Si(111) with a monolayer of H (one on each outermost Si atom), etch step (*Si)3Si• + SF4(g) → (*Si)3SiF + SF3(g) (the dangling bond taking F from SF4), 1.15 nm² surface cell by transition-state theory on r2SCAN+rVV10 (remark: this method missed its lab check on barriers; semilocal DFT tends to lower or remove radicals' barriers) → log10 of the elementary-step rate per free surface site in s⁻¹ from the gas at p = 1 Torr and T = 25 °C 3.2, log10 of the elementary-step rate per free surface site in s⁻¹ from the gas at p = 1 Torr and T = 250 °C 2.6, log10 of the elementary-step rate per free surface site in s⁻¹ from the gas at p = 1 Torr and T = 600 °C 2.5, log10 of the forward rate constant (s⁻¹) at 25 °C, starting from the adsorbed reactant 5.3, log10 of the forward rate constant (s⁻¹) at 250 °C, starting from the adsorbed reactant 8.7, log10 of the forward rate constant (s⁻¹) at 600 °C, starting from the adsorbed reactant 10.5
α-cristobalite SiO₂(101) with 4.9 ≡Si-OH per nm² (one OH per surface Si bearing it), etch step (*NH)3SiF + CH3F(g) → (*NH)2SiF2 + *NH(CH3) (CH3F breaking the Si-N back bond; NH in place of three of the site's O neighbours), 1.63 nm² surface cell by transition-state theory on rev-vdW-DF2//r2SCAN+rVV10 (remark: r2SCAN+rVV10 missed its lab check on barriers) → log10 of the gas-surface reaction rate per open site in s⁻¹ at 1 Torr and 25 °C, gas phase as the initial state -35.5, log10 of the gas-surface reaction rate per open site in s⁻¹ at 1 Torr and 250 °C, gas phase as the initial state -19.7, log10 of the gas-surface reaction rate per open site in s⁻¹ at 1 Torr and 600 °C, gas phase as the initial state -11.0, base-10 logarithm of the forward rate constant in s⁻¹ at 25 °C, with the adsorbed state as the initial state -30.4, base-10 logarithm of the forward rate constant in s⁻¹ at 250 °C, with the adsorbed state as the initial state -12.6, base-10 logarithm of the forward rate constant in s⁻¹ at 600 °C, with the adsorbed state as the initial state -3.2